When the mean line of the regular N atoms inside the electrode in a stack of m-phase ZrO$_{2}$(010) film between TiN(001) contacts with 5.5 added oxygen atoms per square nanometer is calculated with r2SCAN ΔSCF (remark: one small model of the interface), the N 1s core-electron binding energy (CEBE) from the Fermi level, with one-line calibration to experiment is 397.18 eV.
We ran r2SCAN on charge-compensated Gd/Ge co-doped polar orthorhombic Hf$_{0.5}$Zr$_{0.5}$O$_{2}$ (Pca2_1) with Gd on 12.5% and Ge on 6.25% of cation sites and vacancies on 3.12% of O sites (cell and ions relaxed to zero stress, single Hf$_{13}$Zr$_{13}$Gd$_{4}$Ge$_{2}$O$_{62}$ SQS cell, single-domain state, 1 along the long axis, 3 along P measured from the fluorite phase) (remark: not checked against measurements) and found that its elastic stiffness constant C$_{11}$ is 312 GPa, its elastic stiffness constant C$_{22}$ is 359 GPa, its elastic stiffness constant C$_{33}$ is 355 GPa, its elastic stiffness constant C$_{23}$ is 123 GPa, its elastic stiffness constant C$_{13}$ is 103 GPa and its elastic stiffness constant C$_{12}$ is 128 GPa.
We ran LAK on r2SCAN geometries on an O atom (bonded to 3 In; 3.97 Å from the defect) at an O vacancy holding one H (charge -1; as H on metal; the missing O was bonded to 1 In, 1 Ga and 2 Zn; nearest metals In at 1.8 Å, Zn at 2.0 Å, Zn at 2.3 Å, Ga at 2.7 Å and Ga at 3.5 Å) in amorphous In-Ga-Zn oxide (In:Ga:Zn = 2:1:1) (remark: such values missed their lab check; a learned potential made the glass; it may ionize in a larger cell; metals trap two of the electrons, and in HSE06 such forms are almost never as stable as charge +1) and found that its ¹⁷O quadrupole coupling constant (C_Q) is 4.56 MHz.
When Mo replacing Ti in rutile O$_{2}$Ti is calculated with HSE06, the maximum stable charge state is 2 e and the lower limit of the stable charge states is -1 e.
We ran B2GP-PLYP-D3(BJ)//ωB97X-D3(BJ) on gas-phase negative ion formation via e⁻ + SnH$_{2}$(NH$_{2}$) → SnH(NH$_{2}$)⁻ + H (remark: not checked against measurements) and found that its thermodynamic threshold energy at 0 K is 0.91 eV.
We ran RPBE//PBE0-D3(BJ) on the gas-phase reaction NbF4 → NbF3 + F (remark: not checked against measurements; a ground state's spin is unsure) and found that its Δ$_{r}$H(298 K) is 553.1 kJ/mol.
We ran transition-state theory on optB88-vdW//r2SCAN+rVV10 on the reaction Mo(PhEt)2 → C16H19Mo* + H* (by C-H scission; Mo(PhEt)2 = bis(ethylbenzene)molybdenum) at a full inhibitor layer of acetylacetone (enol) (bound by Hacac → C5H7O2* + ½ H2; 2.7 per nm²), less one molecule per cell, on bare W(110) (1.48 nm² cell, gas at 10 Pa) (remark: not checked against measurements; with estimated vibrations) and found that its Arrhenius activation energy at 250 °C, relative to the adsorbed state is 0.05 eV, its log10(k/s⁻¹) from the adsorbed state at 250 °C is 12.6, its log10 of the reverse rate constant in s⁻¹ at 250 °C is 3.1 and its log10 of the probability of reaction per gas-surface collision at 250 °C is 0.0.
We ran LC-ωPBE-D3(BJ)/SMD//B3LYP-D4 on the aqueous cleavage of the Ge-O bond of Ge(GeH3)3-OGeH3 (a cluster model of germanium's native oxide) by OH⁻ (plus 3 explicit H2O, etchant conc. 1 M, proceeding associatively) (remark: this method missed its lab check) and found that its Gibbs free energy of the reactant complex relative to the separated reactants at 25 °C is 30.1 kJ/mol, its Gibbs energy of activation for TS1 measured from the separated reactants (Ge-O formation and H transfer, 25 °C) is 38.3 kJ/mol, its free energy ΔG of the reaction intermediate referenced to infinitely separated reactants (adduct, 25 °C) is 37.5 kJ/mol and its ΔG$_{PC}$ relative to isolated reactants (T = 25 °C) is 20.7 kJ/mol.
When the Fe interstitial in hexagonal BN is calculated with DD-RSH-CAM (remark: a lower state may be missing; this method missed its lab check on levels), the PL FWHM (300 K, electron capture, initial charge +2) is 0.59 eV.
When Ge replacing Be in wurtzite BeO in #186 (charge state 0, defect concentration 1×10²⁰ cm⁻³, orientational average) is calculated with r2SCAN + T-matrix and Boltzmann transport (remark: this method missed its lab check), the lattice thermal conductivity at room temperature with defect scattering from the mass difference only is 190 W/mK and the lattice thermal conductivity at room temperature with defect scattering from force-constant changes only is 134 W/mK.
When wurtzite AlN with 2.08% of the anions replaced by P (supercell of Al$_{48}$PN$_{47}$, σ$_{ij}$ = 0 for all components) is calculated with HSE06 (remark: the same calculation in r2SCAN+rVV10 missed its lab check), the thickness-extensional coupling factor squared, k_t² is 7.0 %.
When monoclinic (P21/c) ZrO2 with Sr on 3.12% of the cation sites and Mo on 3.12% of the cation sites (stress-free, one quasi-random Zr30SrMoO64 cell) is calculated with r2SCAN+rVV10, the average Bader charge of Sr is 1.58 e, the average Bader charge of Zr is 2.68 e, the average Bader charge of Mo is 2.84 e and the average Bader charge of O is -1.33 e.
We ran r2SCAN on wurtzite AlN with 16.7% Zn and 16.7% Ti on the cation sublattice (cell and ions relaxed to zero stress, single Al$_{32}$Zn$_{8}$Ti$_{8}$N$_{48}$ SQS cell) and found that its basal-plane static dielectric constant at fixed strain is 9.94 and its static k value along c at fixed strain is 12.35.
When an O atom (of a hydroxyl; neighbours Zn at 1.97 Å (which has 4 O), In at 2.12 Å (6 O); H at 0.971 Å; 0.97 Å from the defect) at interstitial H (charge +1; as a hydroxyl; nearest metals Zn at 2.4 Å, In at 2.7 Å, Zn at 2.9 Å, Ga at 3.0 Å and Zn at 3.0 Å) in a-InGaZnO$_{4}$ obtained at a quenching rate of 3 K ps⁻¹ (1 eV broadening applied, energy calibrant: measured ZnO peak) is calculated with r2SCAN with a full core hole (remark: not checked against measurements; a learned potential made the glass; includes a lasting rearrangement of the glass), the cross section at the 1st of 3 maxima in the O K-edge NEXAFS spectrum is 1.07 Mb, the σ$_{peak}$ (O K-edge, 2nd of 3 peaks) is 1.08 Mb and the oxygen K-edge X-ray absorption cross section at peak 3 of 3 is 0.45 Mb.
When wurtzite AlN:Mg,Hf (12.5 cation% Mg, 12.5 cation% Hf, substituted only in every second basal plane) (variable-cell relaxation to zero stress, Al$_{36}$Mg$_{6}$Hf$_{6}$N$_{48}$ supercell, single-domain state) is calculated with PBEsol (remark: the same calculation in r2SCAN+rVV10 missed its lab check), the piezoelectric coefficient d$_{33}$ is 10.7 pm/V, the piezoelectric coefficient d$_{31}$ is -4.2 pm/V, the piezoelectric coefficient d$_{15}$ is -4.1 pm/V and the d$_{33,f}$ with in-plane substrate clamping, along c is 6.95 pm/V.
We ran ωB97M-V without VV10//ωB97X-D3(BJ) on gaseous CH2ClI (name: chloroiodomethane) and found that its electric dipole moment is 1.39 D.